Calculated properties

1. ThH2I2 in P-3m1, temperature: 300, carriers: holes, doping: 19: derived from HSE06 and from r²SCAN's bands with HSE06's correction to the gap (with spin-orbit coupling) calculated band gap with SOC 2.62 eV
2. rhombohedral barium titanium oxide in R3m, rhombohedral, temperature: 300, bands: hse06, carriers: holes, doping: 19: derived from HSE06 and from r²SCAN's bands fitted to HSE06's (with spin-orbit coupling) calculated band gap with SOC 4.09 eV [lab value: BaTiO3 (P4mm): band gap 3.3 eV (n-type)]
3. Ba2ZnMoO6 in Fm-3m, temperature: 300, carriers: holes, doping: 19: r²SCAN's bands with HSE06's correction to the gap (with spin-orbit coupling) calculated band gap with SOC 3.73 eV
4. chalcopyrite zinc silicon diphosphide in I$\bar{4}$2d, tetragonal, temperature: 300, carriers: electrons, doping: 19: r²SCAN's bands with HSE06's correction to the gap (with spin-orbit coupling) calculated band gap with SOC 1.96 eV [lab value: band gap 2.07 eV (chalcopyrite, 298 K, pseudodirect, possibly indirect)]
5. Mg2 N2 Sr1 in P$\bar{3}$m1, trigonal: derived from HSE06 and from r²SCAN's bands with HSE06's correction to the gap (with spin-orbit coupling) calculated band gap with SOC 2.95 eV
6. Be2 Pd1 S3 in P$\bar{4}$m2, tetragonal: derived from HSE06 and from r²SCAN's bands fitted to HSE06's (with spin-orbit coupling) calculated band gap with SOC 2.03 eV
7. Au1 Rb1 S1 in Cmcm, orthorhombic, temperature: 300, bands: hse06, carriers: holes, doping: 19: derived from HSE06 and from r²SCAN's bands fitted to HSE06's (with spin-orbit coupling) calculated band gap with SOC 2.84 eV
8. Mg2 P2 Se6 in P$\bar{3}$1m, trigonal, temperature: 300, carriers: holes, doping: 19: r²SCAN's bands with HSE06's correction to the gap (with spin-orbit coupling) calculated band gap with SOC 2.78 eV
9. Sr2Ca2SbBr5 in Immm, gap: HSE06, wavelength: 589, thickness: 500: HSE06 (with r²SCAN's spin-orbit coupling added) calculated band gap with SOC 2.04 eV, calculated offset of the smallest direct gap above the band gap in the presence of spin-orbit interaction 0.00 eV
10. Cu3 I4 In3 Te4 in P$\bar{4}$, tetragonal, gap: HSE06, wavelength: 589, thickness: 500: HSE06, changed by as much as spin-orbit coupling changes PBE's calculated band gap with SOC 1.34 eV
11. Cu1 K1 S4 Y2 in Cmcm, orthorhombic, temperature: 300, bands: hse06, carriers: holes, doping: 19: derived from HSE06 and from r²SCAN's bands fitted to HSE06's (with spin-orbit coupling) calculated band gap with SOC 2.00 eV
12. gold monochloride (AuCl) in I4$_1$/amd, tetragonal: derived from HSE06 and from r²SCAN's bands with HSE06's correction to the gap (with spin-orbit coupling) calculated band gap with SOC 1.97 eV
13. sodium cuprate(III) (NaCuO$_2$) in C2/m, monoclinic: derived from HSE06 and from r²SCAN's bands fitted to HSE06's (with spin-orbit coupling) calculated band gap with SOC 2.58 eV
14. In1 O16 Sb4 Y3 in P2, monoclinic: hybrid DFT (HSE06) calculated band gap with SOC 4.05 eV, ρ 6.19 g/cc, energy above the convex hull of competing phases 26 meV per atom
15. sodium hydroselenide (NaHSe) in R3m, rhombohedral, temperature: 300, carriers: holes, doping: 19: r²SCAN's bands with HSE06's correction to the gap (with spin-orbit coupling) calculated band gap with SOC 3.48 eV
16. beryllia (BeO) in Pnnm, orthorhombic, temperature: 300, bands: hse06, carriers: holes, doping: 19: derived from HSE06 and from r²SCAN's bands fitted to HSE06's (with spin-orbit coupling) calculated band gap with SOC 9.40 eV [lab value: BeO (P63mc): band gap 10.4 eV]